First-principles data

PBEsol gives Fe4Pt4Ni in I4/mmm, tetragonal an electronic density of states near the Fermi level (within about 0.2 eV) of 1.060 states/eV per atom, a degree of spin polarisation around EF of -50.33 %, a Hill shear modulus of 61.86 GPa, an E_VRH of 169.9 GPa, a second-order elastic constant C11 of 311.4 GPa and a second-order elastic constant C12 of 169.4 GPa.

r²SCAN+SOC predicts that the (100) surface of BaScP in P4/nmm (10.5 Å film) has an electronic density of states near the Fermi level (within about 0.2 eV) of 1.150 states/eV per atom.

PBEsol gives a (100) thin film of Rh2Ge (approx. thickness 11 Å, Au instead of the outermost Rh) an electronic density of states near the Fermi level (within about 0.2 eV) of 0.732 states/eV per atom.

r2SCAN gives a (110) film of Sn3AsTe2 (about 12 Å thick (on the ordered crystal's own axes)) (remark: doubtful) an electronic density of states near the Fermi level (within about 0.2 eV) of 0.407 states/eV per atom.

PBEsol predicts that a (110)-oriented Mg4ZnGa surface in P4/mmm, tetragonal (4.6 Å slab) has an electronic density of states near the Fermi level (within about 0.2 eV) of 0.446 states/eV per atom.

PBEsol predicts that a (110)-oriented HfPd2Au surface in P4/mmm, tetragonal (4.8 Å slab) (remark: doubtful) has an electronic density of states near the Fermi level (within about 0.2 eV) of 0.455 states/eV per atom.

r²SCAN+SOC predicts that a (110)-oriented fluorite-type PtSn2 surface in Fm-3m, cubic (4.6 Å slab) has an electronic density of states near the Fermi level (within about 0.2 eV) of 0.592 states/eV per atom.

rVV10 predicts that a (110)-oriented Hf3Cu surface in P4/mmm, tetragonal (4.4 Å slab) has an electronic density of states near the Fermi level (within about 0.2 eV) of 1.080 states/eV per atom.

v2-sregTM gives a (100)-oriented BaPtIn3 surface in I4mm, tetragonal (7.1 Å slab) (remark: doubtful) an electronic density of states near the Fermi level (within about 0.2 eV) of 0.647 states/eV per atom.

HSE06 gives a (101)-oriented TaNb4Ga3 surface in I4/mcm, tetragonal (6.8 Å slab) (remark: doubtful: the average over energy may be far from the value at the Fermi level itself, and can even change the other way) an electronic density of states near the Fermi level (within about 0.2 eV) of 0.586 states/eV per atom.

WC gives a (0001)-oriented In6Sn7 surface in R-3m, rhombohedral (10.1 Å slab) an electronic density of states near the Fermi level (within about 0.2 eV) of 0.532 states/eV per atom.

HSE06 predicts that a (010)-oriented La5CoAu2 surface in Pbam, orthorhombic (12.4 Å slab) has an electronic density of states near the Fermi level (within about 0.2 eV) of 0.730 states/eV per atom.

HSE12s gives a (110)-oriented Ba3Pd2Ge4 surface in C2/m, monoclinic (11.9 Å slab) an electronic density of states near the Fermi level (within about 0.2 eV) of 0.539 states/eV per atom.

r2SCAN predicts that the (110) surface of Mg3VRh4 in P4/mmm (8.6 Å film) has an electronic density of states near the Fermi level (within about 0.2 eV) of 0.594 states/eV per atom, a degree of spin polarisation around EF of -0.10 % and a largest single-site spin moment (m_max) of 1.426 μ_B.

LDA predicts that a (110)-oriented Fe2GeSi surface in P4/mmm, tetragonal (7.9 Å slab) has an electronic density of states near the Fermi level (within about 0.2 eV) of 0.889 states/eV per atom.

PBEsol gives a (100)-oriented MgPtPd4 surface in Cmmm, orthorhombic (7.8 Å slab) an electronic density of states near the Fermi level (within about 0.2 eV) of 1.186 states/eV per atom.

PBEsol gives a (110)-oriented YScCu2 surface in P4/mmm, tetragonal (9.4 Å slab) (remark: doubtful) an electronic density of states near the Fermi level (within about 0.2 eV) of 0.981 states/eV per atom.

PBEsol gives a (111)-oriented Y6Al2N surface in Fm-3m, cubic (5.5 Å slab) an electronic density of states near the Fermi level (within about 0.2 eV) of 1.296 states/eV per atom.

PBEsol gives a (10-10)-oriented Zr2V3Ir surface in P6_3/mmc, hexagonal (8.9 Å slab) an electronic density of states near the Fermi level (within about 0.2 eV) of 1.373 states/eV per atom.

r²SCAN+D3(BJ) gives an isolated sheet of UNI in P4/nmm, tetragonal (2L) (remark: doubtful) an electronic density of states near the Fermi level (within about 0.2 eV) of 0.563 states/eV per atom and a degree of spin polarisation around EF of 100 %.

r2SCAN predicts that Ba2CuO4 in I4/mmm, tetragonal has an electronic density of states near the Fermi level (within about 0.2 eV) of 0.439 states/eV per atom.

LDA predicts that Cu2Sn3 in R-3c has an electronic density of states near the Fermi level (within about 0.2 eV) of 0.423 states/eV per atom.

LDA gives the (100) surface of MoNi2Si2 in P4/mbm (10.1 Å film) an electronic density of states near the Fermi level (within about 0.2 eV) of 0.636 states/eV per atom.

PBEsol gives a (001)-oriented LaAlGe2 surface in Cmcm, orthorhombic (11.8 Å slab) an electronic density of states near the Fermi level (within about 0.2 eV) of 0.448 states/eV per atom.

HSEsol gives a (100)-oriented Zr2Pt2Ga surface in C2/c, monoclinic (4.4 Å slab) an electronic density of states near the Fermi level (within about 0.2 eV) of 0.418 states/eV per atom.

PBEsol gives a (110)-oriented Ca3ZrPd4 surface in P4/mmm, tetragonal (9.6 Å slab) (remark: doubtful) an electronic density of states near the Fermi level (within about 0.2 eV) of 0.551 states/eV per atom.

LDA gives a (110)-oriented Sc2SbTe surface in P4/mmm, tetragonal (14.5 Å slab) an electronic density of states near the Fermi level (within about 0.2 eV) of 0.553 states/eV per atom.

MS-PBEl gives a (110)-oriented MoNiCu2 surface in P4mm, tetragonal (7.3 Å slab) an electronic density of states near the Fermi level (within about 0.2 eV) of 0.678 states/eV per atom.

rVV10 predicts that an isolated sheet of ZrPt2Se4Te2 in Cm, monoclinic (2L) has an electronic density of states near the Fermi level (within about 0.2 eV) of 0.213 states/eV per atom.

HSE06 predicts that Nb5S2 in I4/mmm, tetragonal has an electronic density of states near the Fermi level (within about 0.2 eV) of 0.520 states/eV per atom.

PBEsol predicts that a (11-20)-oriented CoNiAl6 surface in R3m, rhombohedral (5.5 Å slab) has an electronic density of states near the Fermi level (within about 0.2 eV) of 0.730 states/eV per atom, a degree of spin polarisation around EF of -34.61 % and a largest single-site spin moment (m_max) of 1.612 μ_B.

r2SCAN predicts that a (100)-oriented HfPd2Au6 surface in C2/m, monoclinic (11.7 Å slab) has an electronic density of states near the Fermi level (within about 0.2 eV) of 0.427 states/eV per atom.